Computed values

ordered Na0.5Li0.5S [P3m1] (+0.5% biaxial strain in the (0001) plane) was studied in TASK, where its electron band mass equals 0.70 mₑ. Ga3AlN3As [P3m1] was studied in PET-OMAD-S (machine-learned potential), where its heat of formation equals -0.4 eV atom⁻¹. Within hybrid DFT (HSE06), HfSn3O8 [Pmmm] (at 6 GPa) is found to have a calculated smallest direct gap of 2.712 eV. Within MACE-MPA-0 (machine-learned potential), MgO6Zn5 [Cm] (+2.4% biaxial strain in the (001) plane) is found to have an E_strained − E_unstrained of 8.783 meV per atom and an average in-plane stress (tensile positive) of 4.566 GPa.